First-principles data

According to r2SCAN+rVV10, an F atom (bonded to 2 Zn of the surface) of reacted ClF3 (split into ClF2 (on In and O) and F (on Zn)) on pristine am-InGaZnO4 surface (0.86 nm⁻² coverage) (remark: one small patch, and a learned potential made the glass; other products may be lower) has a min. F-Zn bond length (to surface) of 1.96 Å, a longest F–Zn bond length to the surface of 2.01 Å and a height h above the top non-H atom of the adsorbate-free slab of -0.1 Å.